* Tl16AlGa (space group C2/m): hybrid DFT (HSE06) formation energy from the elements 0.07 eV/atom